First-principles data

crystal & symmetry & functional & lattice constant a [Å] & lattice constant c [Å] & density [g/cm³] & mean distance to the nearest neighbour [Å] \\
\hline
NaLaTi2O6 & I-42m & PBEsol & 5.410 & 7.805 & 5.140 & 2.057 \\